First-principles data

compound, space group, functional, result, measured
orthorhombic K2PdTeO5, "Imma, no. 74", r2SCAN, density 5.00 g/cm³; energy above competing phases 44 meV/atom; cohesive energy 3.77 eV/atom, -
cubic PtSnTe, "P2_13, no. 198", PBE, density 10.23 g/cm³; energy above competing phases 10 meV/atom; cohesive energy 4.21 eV/atom; states at Fermi level 0.06 per eV per atom, -
TiMnCoGe, P42/mmc, r2SCAN, density 7.53 g/cm³; energy above competing phases 148 meV/atom; cohesive energy 4.47 eV/atom; states at Fermi level 0.34 per eV per atom, -
tetragonal Cs2CrSnCl6, "I4/mmm, no. 139", r²SCAN+rVV10, density 3.71 g/cm³; energy above competing phases 52 meV/atom; cohesive energy 3.45 eV/atom; states at Fermi level 0.15 per eV per atom, -
MnCoSi, P-62m, r2SCAN, density 6.56 g/cm³; energy above competing phases 24 meV/atom; cohesive energy 4.65 eV/atom; states at Fermi level 0.48 per eV per atom, -
rhombohedral Ag3ScCl6, "R-3, no. 148", r²SCAN+rVV10, density 4.18 g/cm³; energy above competing phases 19 meV/atom; cohesive energy 3.55 eV/atom, -
Gd2BeO4, Cmc21, r2SCAN, density 7.41 g/cm³; energy above competing phases 132 meV/atom; cohesive energy 6.69 eV/atom, -
tetragonal Cs2PdI4, "I4/mmm, no. 139", r²SCAN+rVV10, density 4.26 g/cm³; cohesive energy 2.80 eV/atom, -
Fe3CoB2, Fmm2, r2SCAN, density 7.63 g/cm³; energy above competing phases 16 meV/atom; cohesive energy 5.42 eV/atom; states at Fermi level 0.50 per eV per atom, -
orthorhombic MnO2, "Pbcn, no. 60", r2SCAN, density 5.33 g/cm³; energy above competing phases 16 meV/atom; cohesive energy 4.96 eV/atom, "MnO2 (phase not stated): cohesive energy = 1299.1 kJ/mol (298.15 K, atomisation enthalpy at 298 K); MnO2 (pyrolusite (beta, rutile type), P42/mnm): density = 5 g/cm³ (approximate value)"
Na2WTcO6, P21/c, r2SCAN, density 6.24 g/cm³; energy above competing phases 33 meV/atom; cohesive energy 5.45 eV/atom; states at Fermi level 0.10 per eV per atom, -
ZrGe3Se3S2, P3m1, r²SCAN+rVV10, density 4.74 g/cm³; energy above competing phases 48 meV/atom; cohesive energy 4.31 eV/atom; states at Fermi level 0.18 per eV per atom, -
rhombohedral KAlSiO4, "R-3, no. 148", r2SCAN, density 2.36 g/cm³; energy above competing phases 88 meV/atom; cohesive energy 5.86 eV/atom, "KAlSiO4 (kalsilite, hexagonal, P63): density = 2.59 g/cm³ (293 K)"
cubic Ti3CrC4, "Pm-3m, no. 221", r2SCAN, density 5.15 g/cm³; cohesive energy 6.66 eV/atom; states at Fermi level 0.732 per eV per atom, -
orthorhombic Ba2HgTe3, "Cmcm, no. 63", r²SCAN+rVV10, density 6.21 g/cm³; cohesive energy 3.57 eV/atom, -
trigonal Tl2Pb7S10, "P-3m1, no. 164", r2SCAN, density 6.97 g/cm³; cohesive energy 3.34 eV/atom; states at Fermi level 0.072 per eV per atom, -
orthorhombic CrF2, "Cmce, no. 64", r²SCAN+U, density 3.65 g/cm³; energy above competing phases 48 meV/atom, "CrF2 (monoclinic, P21/c): density = 3.79 g/cm³"
Mn6Ru2Zn, I4/mmm, r2SCAN, density 7.94 g/cm³; cohesive energy 3.85 eV/atom; states at Fermi level 0.53 per eV per atom, -
Y5Sc3O12, P-1, r2SCAN, density 5.04 g/cm³; energy above competing phases 50 meV/atom; cohesive energy 7.16 eV/atom, -
Gd2Pd3Pt3, Im-3m, r2SCAN, density 14.49 g/cm³; energy above competing phases 14 meV/atom; cohesive energy 5.60 eV/atom; states at Fermi level 0.62 per eV per atom, -
orthorhombic LaCuTiO4, "Cmme, no. 67", r2SCAN, density 5.57 g/cm³; energy above competing phases 82 meV/atom; cohesive energy 6.29 eV/atom, -
orthorhombic Th2CBiN, "Cmme, no. 67", r2SCAN, density 9.72 g/cm³; energy above competing phases 260 meV/atom; cohesive energy 6.22 eV/atom; states at Fermi level 0.53 per eV per atom, -
tetragonal FeRhPtCu, "P4mm, no. 99", r2SCAN, density 12.96 g/cm³; energy above competing phases 28 meV/atom; cohesive energy 5.13 eV/atom; states at Fermi level 0.26 per eV per atom, -
tetragonal Si4B2O11, "I-4m2, no. 119", PBE, density 1.21 g/cm³; energy above competing phases 26 meV/atom; cohesive energy 6.47 eV/atom, -